DFT results

superlattice of alternating (110) layers of perovskite SrTiO3 and SrHfO3, 3 and 1 cation planes in turn, stress-free
functional: r2SCAN+rVV10
remark: not checked against measurements
ΔE vs. 0.75 SrTiO3 (perovskite) + 0.25 SrHfO3 (perovskite): 66.9 meV per formula unit